DFT results

alpha-quartz SiO2 (P3221), Ge on Si's site next to a vacancy of O, charge +1, spin 1/2, about C1 symmetry, nucleus: O with 2 Si at 1.61 Å, 4.28 Å from the atom with the most spin by HSE (remark: this charge is never the stable one) -> isotropic ¹⁷O hyperfine coupling a -5.10 MHz, axial ¹⁷O hyperfine coupling b (A∥ = a + 2b) -0.65 MHz, quadrupole coupling eQVzz/h of ¹⁷O -5.39 MHz, field-gradient asymmetry η 0.20, net spin on the atom (in its Voronoi cell) 0.004 electrons, net s spin on the atom (in its PAW sphere) 0.001 electrons
baddeleyite-type HfO2, Fe_i defect, charge -1, spin 1/2, about C1 symmetry, nucleus: O with 4 Hf at 2.18 to 2.26 Å and 1 Fe at 2.20 Å, 2.2 Å from the atom with the most spin by PBEsol on HSE06 geometries -> isotropic ¹⁷O hyperfine coupling a -41.2 MHz, axial ¹⁷O hyperfine coupling b (A∥ = a + 2b) -6.89 MHz, quadrupole coupling eQVzz/h of ¹⁷O -1.44 MHz, net spin on the atom (in its Voronoi cell) 0.039 electrons